Calculated properties

| Crystal | Symmetry | Case | Theory | Remark | Result |
|---|---|---|---|---|---|
| polar orthorhombic (Pca21) Hf0.5Zr0.5O2 with Ti on 6.25% of the cation sites | - | stress-free, one quasi-random Hf15Zr15Ti2O64 cell, single domain, axis 1 the long one and 3 along the polarization as counted from fluorite | hybrid DFT (HSE06) | not checked against measurements | piezoelectric constant d33 -2.2 pm/V; piezoelectric constant d31 -9.2 pm/V; piezoelectric constant d32 -2.2 pm/V; piezoelectric constant d15 -7.9 pm/V; piezoelectric constant d24 5.8 pm/V; piezoelectric constant d33,f of a clamped film (along c) -4.46 pm/V |
| low-density SiO2 glass | - | reaction Si-O + HF → Si-F + H-O of one molecule with one Si-O bond, one scissile bond of 1.62 Å selected for a low-lying transition state, with 4 O around the target Si and 2 Si around the leaving O, whose other bond is at 129° to it | r2SCAN+rVV10 | not checked against measurements; the glass is a bond-switching model | energy of the molecule beside the bond before it reacts (relative to the free gas and the empty glass) -0.37 eV |
| Re at the W site of a free-standing 2H-phase Janus WSSe monolayer | - | - | r2SCAN+rVV10 | not checked against measurements | formation energy when neutral (from hcp Re and bcc W) 1.70 eV |
| gas-phase dissociative ionization e⁻ + ZnMe(iBu) → Zn(iBu) + CH3⁺ + 2 e⁻ | - | - | ωB97M-V//ωB97X-D3(BJ) | not checked against measurements | thermochemical threshold energy at 0 K 12.87 eV |
| diamond cubic silicon | Fd-3m | defect pair of a Li interstitial defect and a single vacancy, overall spin moment 2 μB when the defect charge is -1, 1 μB when it is -2 | hybrid DFT (HSE06) | the spin is unsure; such barriers missed their lab check, and real ones can be far lower | classical capture barrier from the configuration-coordinate curves (electron capture at charge -1) 0.00 eV; Marcus capture barrier (electron capture at charge -1) 0.00 eV; Marcus capture barrier (hole capture at charge -2) 0.98 eV |
| B in place of one Si atom 4.4 Å below the Si-terminated tetragonal WSi2(112) surface | - | - | rev-vdW-DF2 | this method missed its lab check on pure metals | substitution energy (B taken from gaseous BH3 minus 3/2 H2, Si returned to solid Si) 0.58 eV |
| Ge-doped Cu(100) with 0.25 ML Ge substituted in the surface layer | - | - | DFT (PBEsol) | the added element's arrangement is assumed | work function 4.6 eV |
| gaseous CHFBr | - | name: bromofluoromethyl radical | ωB97M-V//ωB97X-D3(BJ) | - | change in the cation's energy on relaxing from the neutral's geometry -0.80 eV; change in the anion's energy on relaxing from the neutral's geometry -1.11 eV |
| tetragonal Nb3Si2 | P4/mbm | structure optimized with r2SCAN | DFT (r2SCAN) | - | product ρλ of resistivity and mean free path (constant mean free path, along a) 11.1 ×10⁻¹⁶ Ω m²; product ρλ of resistivity and mean free path (constant mean free path, along c) 18.8 ×10⁻¹⁶ Ω m²; product ρλ of resistivity and mean free path (constant mean free path, from the conductivity's mean over directions) 12.8 ×10⁻¹⁶ Ω m² |
| gas-phase reaction AsCl3 + NH3 → AsCl2(NH2) + HCl | - | - | transition-state theory on CCSD(T)//PBE0-D3(BJ) | not checked against measurements; the barrier from the reactants' complex may be much higher | log10 of the rate per molecule in s⁻¹ under 100 Pa of the co-reactant (200 °C) -1.1; log10 of the rate per molecule in s⁻¹ under 100 Pa of the co-reactant (300 °C) -0.4; log10 of the rate per molecule in s⁻¹ under 100 Pa of the co-reactant (400 °C) 0.1 |
| magnesium- and tin-codoped wurtzite GaN, with 8.33% and 8.33% of cation sites occupied, respectively | - | fully relaxed Ga40Mg4Sn4N48 supercell, one special quasi-random structure | DFT (PBEsol) | the same calculation in r2SCAN+rVV10 missed its lab check | optical permittivity perpendicular to c 6.11; optical permittivity along c 6.35 |
| rhombohedral indium gallium zinc oxide | R3m | Na on the In site, modeled as ordered, charge state q = -2 | DFT (r2SCAN) | - | displacement of Na from the lattice site 0.01 Å |